Simulation summary

compound, symmetry, theory, calculated minimum direct band gap [eV]
Cu₂TeCl₆, R3̄, HSE06, 2.79